Simulation summary

1. BeZn2Te3 in P3m1, at 0.5 GPa: HSE06 volume change -0.952 %